Calculations on C substituting for N (next to 2 Al, 1 Ga and 1 In) in InGaAl3N5 (Cm) (1 in 15) with MACE-MPA-0 (machine-learned potential) yield a substitution energy E_sub of 2.86 eV.
Calculations on antimony incorporated on the cobalt sublattice (Sb_{Co}) in Co₃Si (#194) (substitution level 1/18) with HSE06 yield a substitution energy E_sub of 0.94 eV.
With r2SCAN+D3(BJ), we obtain for chlorine incorporated on the selenium sublattice (Cl_{Se}) (site 1 of 3) in monoclinic arsenic triselenide (substitution level 1/24) a substitution energy E_sub of 0.34 eV.
With SevenNet-0 (machine-learned potential), we obtain for bismuth incorporated on the tellurium sublattice (Bi_{Te}) (6-fold site) in BaCaMnTe₃ (#63) (substitution level 1/18) (remark: not the ground state) a substitution energy E_sub of 1.68 eV.
Calculations on arsenic incorporated on the silicon sublattice (As_{Si}) in wurtzite-stannite copper zinc silicon selenide (substitution level 1/4) with PET-OMat-S (machine-learned potential) yield a substitution energy E_sub of 1.38 eV.
Calculations on tin incorporated on the arsenic sublattice (Sn_{As}) in Sc₃As₂Se (#12) (substitution level 1/10) with r2SCAN yield a substitution energy E_sub of 2.31 eV.
Calculations on Hf substituting for Ti in TiRuSi (Pnma) (1 in 8) with BLYP (remark: doubtful: it includes the strain energy of another functional's geometry) yield a substitution energy E_sub of -0.16 eV.
With PBEsol, we obtain for Ga substituting for Mg in MgNi2O4 (I41/amd) (1 in 4) a substitution energy E_sub of 1.28 eV.
Calculations on iodine incorporated on the sulfur sublattice (I_{S}) in HfTaSSe₃ (#156) (substitution level 1/4) with r2SCAN (remark: doubtful: it includes the strain energy of another functional's geometry) yield a substitution energy E_sub of 0.05 eV.
With rev-vdW-DF2, we obtain for antimony incorporated on the tin sublattice (Sb_{Sn}) in SnPtSe₄ (#164) (substitution level 1/4) a substitution energy E_sub of 0.60 eV.
With r2SCAN, we obtain for Nb substituting for V in Sc2VNi9 (P4/mmm) (1 in 4) a substitution energy E_sub of -0.22 eV.
With GAM, we obtain for calcium incorporated on the barium sublattice (Ca_{Ba}) (14-fold site) in Ba₅Ag₃ (#193) (substitution level 1/20) (remark: doubtful: it includes the strain energy of another functional's geometry) a substitution energy E_sub of -0.09 eV.